Task: estimate the PBE0-D3(BJ)//ωB97X-D3(BJ) result for the gas-phase ion-pair formation e⁻ + SiH2(nBu) → SiH(nBu)⁺ + H⁻ + e⁻ (remark: not checked against measurements).
Answer: reaction threshold energy from thermochemistry at 0 K 9.61 eV

Task: estimate the CCSD(T)//ωB97X-D3(BJ) result for the gas-phase dissociative electron attachment e⁻ + c-C3H6 → C3H5 (SMILES [CH]1CC1) + H⁻ (parent molecule: cyclopropane) (remark: not checked against measurements).
Answer: reaction threshold energy from thermochemistry at 0 K 3.89 eV

Q: What does ωB97M-V//ωB97X-D3(BJ) give for the gas-phase dissociative electron attachment e⁻ + GeMeF3 → GeF3⁻ + CH3 (remark: not checked against measurements)?
A: The reaction threshold energy from thermochemistry at 0 K is -0.16 eV.

Task: estimate the r2SCAN-D4//ωB97X-D3(BJ) result for the gas-phase dissociative electron attachment e⁻ + ZnCl(OiPr) → ZnCl⁻ + OiPr (remark: not checked against measurements).
Answer: reaction threshold energy from thermochemistry at 0 K 1.40 eV